DFT results

formula	symmetry	functional	remark	enthalpy of mixing ΔH_mix from the Fm-3m end members Li3Sb and Na3Sb [meV atom⁻¹]
LiNa2Sb	Fm-3m, no. 225	PBE0-1/3	doubtful: it includes the strain energy of another functional's geometry	118.6
Li2NaSb	Fm-3m, no. 225	HSE06 hybrid DFT	-	-21.42